Simulation summary

* sodium bismuth sulfide (R$\bar{3}$m): GGA-PBEsol electron effective mass 0.23 m_e
* GaN$_{3}$Sc$_{2}$ (P$\bar{3}$m1), biaxially strained by +2.4% in the (0001) plane, cell otherwise fixed: GGA-PBEsol electron effective mass 0.40 m_e
* GeSi2O6 (C2), -4.5% biaxial strain in the (001) plane: PBE+D3 electron effective mass 0.51 m_e
* CaSe$_{4}$Sr$_{3}$ (Cmmm): PW91 (remark: doubtful) electron effective mass 0.37 m_e
* S$_{5}$SeZn$_{6}$ (P3m1): LAK electron effective mass 0.21 m_e
* w-aluminum nitride, (10$\bar{1}$0) plane strained biaxially by -1.6%: WC electron effective mass 0.30 m_e
* C$_{2}$HfSi (P6$_{3}$mc): GGA-PBE electron effective mass 0.34 m_e
* AsBi$_{2}$O$_{8}$V (I$\bar{4}$), (110) plane strained biaxially by +1.6%: GGA-PBE (remark: doubtful) electron effective mass 2.44 m_e
* AlInN$_{4}$ScY (Cm): r2SCAN meta-GGA electron effective mass 0.46 m_e
* PZT 50/50 (R3m): AM05 electron effective mass 1.15 m_e
* marcasite iron disulphide (Pnnm), +1.6% [001] uniaxial strain, lateral dimensions fixed: GGA-PBE electron effective mass 1.49 m_e
* Li2TeO3 (Cc), -0.5% biaxial strain in the (100) plane: mBJ electron effective mass 1.60 m_e